Simulation summary

Q: What does DFT (r2SCAN) give for Zr2TiMoSb2 (space group P-4m2)?
A: The ΔEf is -0.60 eV/atom.

Task: estimate the r2SCAN+rVV10 result for RbNaAsH (space group P3m1, no. 156).
Answer: ΔEf -0.45 eV/atom

Task: estimate the r2SCAN+rVV10 result for La3MgCl3 (space group Pm-3m, no. 221).
Answer: ΔEf -1.54 eV/atom

Task: estimate the DFT (r2SCAN) result for CaGeP2S6 (space group Pc, no. 7).
Answer: ΔEf -0.75 eV/atom